| Crystal | Space group | System | Functional | Result |
|---|---|---|---|---|
| Al<sub>2</sub>Ga<sub>2</sub>TeS<sub>3</sub>Se<sub>2</sub> | P1, triclinic | - | PBEsol | wavenumber of the lowest-lying optical phonon at the Brillouin zone centre (negative if imaginary) 56.11 cm^-1 |
| Al<sub>2</sub>BP<sub>3</sub> | P3m1, trigonal | +2% uniaxial deformation along [0001] | r2SCAN | theoretical energy gap 1.2 eV |
| Sn2GeSi5 | Pm | - | PET-MAD-S 1.6 (machine-learned potential) | Hill-averaged shear modulus G<sub>H</sub> 38.95 GPa; Young's modulus (Voigt–Reuss–Hill average) 98.10 GPa; Poisson's ratio (Voigt–Reuss–Hill average) 0.259; empirically estimated Vickers hardness 5.881 GPa; aggregate compressional wave velocity V<sub>P</sub> 5.536 km s⁻¹; isotropic aggregate V<sub>S</sub> 3.155 km s⁻¹ |
| ordered LiCl<sub>0.75</sub>Br<sub>0.25</sub> | Pm-3m, cubic | - | r2SCAN | theoretical energy gap 6.8 eV |
| Mg<sub>3</sub>BeSe<sub>4</sub> | I-42m, tetragonal | - | HSE06 | theoretical energy gap 3.7 eV |
| TaTi3Si8 | C222 | - | r2SCAN | density of electronic states g(E) within roughly 0.4 eV on either side of the Fermi level 0.267 states/eV per atom; highest Gamma-point phonon wavenumber of the calculated cell 436.1 cm^-1; mixing enthalpy with respect to Fddd TiSi<sub>2</sub> and Fddd TaSi<sub>2</sub> -15.71 meV/atom |
| RhCoTa | C2/m, monoclinic | - | r2SCAN | cell volume per atom 14 Å³ per atom |
| Ag<sub>2</sub>SrSiSe<sub>4</sub> | I-42m, tetragonal | at the lattice parameters of BaAg<sub>2</sub>SiSe<sub>4</sub> | r2SCAN | avg. NN distance r<sub>NN</sub> 2.530 Å; ⟨d<sub>NN</sub>⟩ (Sr site, 8-fold coordination) 3.416 Å |